First-principles data

Task: estimate the HSE06 result for interstitial C near the interface of SiO2 on 4H-SiC(1-100) (0.2 Å into the 4H-SiC from interface 1, bonded to 1 C + 1 O at charge +2, bonded to 1 C + 1 O + 1 Si at charge -4) (remark: one site in one model; its depth differs with its charge).
Answer: net spin moment (charge state -4) 0.00 μB, length of the C atom's shortest bond, to O (charge state -4) 1.231 Å and intrinsic atomic orbital (IAO) charge of the C atom (charge state -4) 0.09 e